Computed values

formula, symmetry, case, theory, remark, result
Fe2NiB2, P4/mbm, -, r2SCAN, -, net magnetic moment μ 0.98 μB/atom
C2H6N4Se2, P21/c, -, rVV10, -, average volume per atom 11.4 A^3/atom
CsSiN, P4/nmm, -, r2SCAN+SOC, -, formation energy 0.02 eV/atom
ScPt5In2, I4/mmm, -1.5% biaxial strain in the (001) plane, PET-OMAD-S (machine-learned potential), -, average volume per atom 16.2 A^3/atom
Cu2Ga4S6IBr, P1, -, HSE06, -, largest Ga–ligand distance in the first coordination shell 2.522 angstrom
As9Se4S2, P-1, -, PET-OMAD-S (machine-learned potential), -, average volume per atom 21.4 A^3/atom
SrAuS2, R-3m, -, PBEsol, doubtful: the cell's symmetry or starting geometry may have kept it from a lower structure, average volume per atom 32.4 A^3/atom
AlSiO3, P-31m, -, SevenNet-l3i5+D3(BJ) (machine-learned potential), -, lowest zone-center optical phonon frequency (negative if imaginary) 230.3 cm^-1
Ti2Rh2Co2ZnAl, P-4m2, -, SevenNet-0 (machine-learned potential), -, lowest zone-center optical phonon frequency (negative if imaginary) 47.77 cm^-1
Pb3CdSe4, Amm2, pressurized to 1 GPa, r2SCAN+rVV10, -, calculated energy band gap 0.63 eV
IrSn2, Fm-3m, -1.5% biaxial strain in the (110) plane, r2SCAN, -, ρ_calc 11.15 g/cm³; ⟨d_NN⟩ 2.733 angstrom; shortest Ir–neighbor distance in the first coordination shell 2.733 angstrom; largest Ir–ligand distance in the first coordination shell 2.766 angstrom; perpendicular strain ε_⊥ along the (110) normal 1.820 %
CaMgSn2P4, I-4, -, PET-MAD-S 1.6+D3(BJ) (machine-learned potential), -, lowest zone-center optical phonon frequency (negative if imaginary) 89.64 cm^-1